Calculations on a C_Bi center in BiSbTe3 [P2/m, no. 10] (an ordered alloy) with r2SCAN+rVV10 yield a Bader charge of the C atom in charge state +1 of -0.99 e, a Bader charge of the C atom in charge state 0 of -1.01 e and a Bader charge of the C atom in charge state -1 of -0.78 e.
Calculations on a neutral C atom on As's site in clean GaAs(110) under −3.0% biaxial strain (1.27 nm² cell) with r2SCAN+rVV10 yield a QTAIM charge of the C atom in the top atomic layer of -1.24 e, a Bader charge of the C atom in the second atomic layer of -1.47 e, a third-layer C Bader charge of -1.45 e, a net Bader charge of the carbon atom in the fourth atomic layer of -1.45 e and a Bader charge of the C atom in the sixth atomic layer of -1.45 e.